At the r²SCAN+rVV10 level, PbPtCl6 (R-3, rhombohedral) shows a shear modulus of elasticity of 13 GPa and a Young's modulus E of 35 GPa.
According to DFT (r2SCAN), GdPtCu3Be (P-6m2, hexagonal) has a shear modulus of elasticity of 33.8 GPa and a Young's modulus E of 94 GPa.